Computed values

We ran PBEsol+DMFT on CoNi₃Au₂Cu₂N₂ (#69) and found that its largest long-lived d-shell local moment in the paramagnetic state is 1.197 μB and its largest instantaneous d-shell magnetic moment is 1.647 μB.

We ran r²SCAN+rVV10 on the Ni₃C (112̄0) surface (#182) (9.0 Å film) (remark: doubtful: it includes the strain energy of another functional's geometry) and found that its surface formation energy is 2.81 J m⁻².

We ran DFT-PBEsol on Pd₇ZnSb₂As₂ (#139) and found that its electronic density of states near the Fermi level (within about 0.4 eV) is 0.456 states/eV per atom.

When Hf₂CrB₆ (#191) is calculated with DFT-PBEsol, the lowest zone-center optical phonon frequency (negative if imaginary) is 191.8 cm^-1.